First-principles data

crystal & system & method & remark & bond length C-H [Å] & bond length C-C [Å] & height above the adsorbate-free surface's top heavy atom [Å] \\
\hline
α-cristobalite SiO2(101) with 4.9 single silanols per nm² & C atom (in C9H27N3Sn; bonded to 3 H and C; one of 2 alike) of reacted Sn(iPr)(NMe2)3 (turned into C9H27N3Sn (with H2 from the slab, on O)), coverage 0.61 per nm² & r²SCAN+rVV10 & other products may be lower & 1.09 & 1.53 & 1.4 \\